HSE06+D3(BJ) predicts that ZrTiSe2Te2 (space group P3m1) (+0.5% uniaxial strain along [11-20]) has a computed energy band gap of 0.0 eV.

DFT-r2SCAN predicts that B5NAs4 (space group Imm2) has a hole effective mass (harmonic mean over directions) of 0.229 m_0.

r²SCAN+D3(BJ)-ATM gives K3RbBeAs2 (space group R3m) a lowest optical phonon frequency at Γ (imaginary shown as negative) of 40.45 cm⁻¹, an average electronic part of the relative permittivity of 4.217 and an orientationally averaged refractive index in the long-wavelength limit of 2.054.

MACE-MPA-0 (machine-learned potential) predicts that Ga4AlBN6 (space group R3) (+2% uniaxial strain along [0001]) has a strain energy Es of 3.680 meV per atom and an axial stress under uniaxial loading (tensile positive) of 5.822 GPa.

PET-OMat-S (machine-learned potential) predicts that AuAl (space group P213) has an atomic volume of 17 Å³ per atom.

DFT-HSE06 gives Mg2LuAs2 (space group P-3m1) (on the lattice of Mg2LaAs2) an electronic density of states near the Fermi level (within about 0.2 eV) of 0.337 states/eV per atom.

DFT-PBEsol gives MgCdZnTe3 (space group P1) an atomic volume of 32 Å³ per atom.

r²SCAN+SOC predicts that Cu5Ge (space group R32) has a computed energy band gap of 0.0 eV.

DFT-r2SCAN gives CdSb2 (space group I4122) (+0.75% biaxial strain in the (110) plane) a strain energy Es of 0.878 meV per atom and an average in-plane normal stress (+ tensile, − compressive) of 0.573 GPa.

optB86b-vdW predicts that Ba3In2Zn (space group P4/mmm) (on the lattice of Ba3Mg2Zn) has an electronic density of states near the Fermi level (within about 0.2 eV) of 0.891 states/eV per atom.

DFT-HSE06 gives LiNi2Au9 (space group P-3m1) a computed energy band gap of 0.0 eV.

DFT-PBEsol gives CaRu2P2 (space group I4/mmm) an atomic volume of 16 Å³ per atom.

DFT-PBEsol gives In2Al2N3As (space group Pmm2) a formation energy from the elements of -0.4 eV atom⁻¹.

DFT-r2SCAN gives HgZn2S3 (space group Imm2) an atomic volume of 21 Å³ per atom.

DFT-PBEsol predicts that Rb2LaScS4 (space group P2/m) (remark: without LO-TO splitting) has a top zone-centre optical mode of 275 cm⁻¹.

DFT-PBEsol predicts that Cu3Sn4 (space group C2/m) has an average Cu-site bond length (8 nearest neighbors) of 2.689 Å.